DFT results

Q: What does DFT-r2SCAN give for the complex of substitutional Pt_Ni with off-centre N_Ni in NiSi in Pnma (MnP-type structure, 96-site supercell, pair separation 3.56 Å, ideal site separation 3.85 Å, 1 shared host neighbour(s), N coordinated by 3 Si and 1 Ni)?
A: The change in the relaxation volume on pairing is 0.0 Å³, the largest displacement of a host atom is 0.48 Å, the Bader charge of Pt is -1.59 e, the shortest Pt-Si distance is 2.37 Å, the displacement of Pt off the lattice site is 0.10 Å and the Bader charge of N is -2.20 e.

Q: What does DFT-r2SCAN give for the interstitial-interstitial C–O complex in AlRu in Pm-3m (CsCl-type, 108 sites, 3.07 Å separation, no host atom shared as a neighbour, C surrounded by 2 Al and 4 Ru, O by 2 Al and 2 Ru)?
A: The change in the relaxation volume on pairing is 0.4 Å³, the largest displacement of a host atom is 0.44 Å, the Bader charge of C is -1.52 e, the shortest C-Al distance is 1.93 Å, the Bader charge of O is -1.42 e and the shortest O-Al distance is 1.82 Å.

Task: estimate the DFT-r2SCAN result for the H_i–P_Mo defect pair in Mo in Im-3m (cell with 108 lattice sites, defect–defect distance 3.63 Å, 1 bridging host atom, H 4-fold coordinated to Mo).
Answer: change in the relaxation volume on pairing 0.0 Å³, largest displacement of a host atom 0.08 Å, Bader charge of H -0.52 e, shortest H-Mo distance 1.82 Å, Bader charge of P -1.01 e and shortest P-Mo distance 2.70 Å

Q: What does DFT-r2SCAN give for the Ta–Ta solute pair (both atoms on Cu lattice sites) in Cu in Fm-3m (108-site supercell, pair separation 4.42 Å, lattice-site separation 4.37 Å, 2 common host neighbors)?
A: The change in the relaxation volume on pairing is 0.0 Å³, the largest displacement of a host atom is 0.07 Å, the Bader charge of Ta is 1.16 e, the shortest Ta-Cu distance is 2.58 Å and the displacement of Ta off the lattice site is 0.02 Å.